DFT results

According to LDA, VGeSb in No. 107 has a lowest optical phonon at the zone centre (negative if imaginary) of 140.9 cm⁻¹.
According to RPA@r2SCAN, TaAl in I41/amd has a formation energy of -0.20 eV per atom. Experimentally, TaAl (phase not stated) has a formation enthalpy of -19.2 kcal/mol (298 K).
At the HISS+SOC level, Mg₂Nb₂Se₇ in No. 12 shows an electron effective mass of 0.40 electron masses.
According to r²SCAN, MgTaN₂ in No. 141 has a lowest optical phonon at the zone centre (negative if imaginary) of 117.4 cm⁻¹.
According to HSE, RbBaSrO6I in R3 (on the lattice of CsBaSrO6I) has a theoretical smallest direct gap of 3.985 eV.
According to r²SCAN, alpha-AgAlO₂ has a formation energy of -2.23 eV per atom.
At the r2SCAN+D3(BJ) level, Ga2Se3 in Imm2 (on the lattice of Ga2S3) shows a theoretical band gap of 1.36 eV. Experiment gives unstrained Ga2Se3 (β, Cc) a band gap of 2.04 eV (77 K, indirect, electroabsorption).
At the SG4 level, hR24-WB₃ shows a lowest optical phonon at the zone centre (negative if imaginary) of 192.3 cm⁻¹.
At the r²SCAN level, Zn4O3S in I-42m (at 12 GPa) shows a volume of 12.4 Å³ per atom.
According to vdW-DF-cx, Sc2S2Se in R-3m has an electron effective mass of 0.79 electron masses.
According to r²SCAN, Rb₂KTlBr₄ in No. 10 has a lowest optical phonon at the zone centre (negative if imaginary) of 29.17 cm⁻¹, a mean electronic relative permittivity of 2.814 and a long-wavelength refractive index (mean over directions) of 1.677.
At the rev-vdW-DF2 level, Mg4Pt3AuGa2 in C2 (remark: doubtful: it includes the strain energy of another functional's geometry) shows a formation energy of -0.69 eV per atom.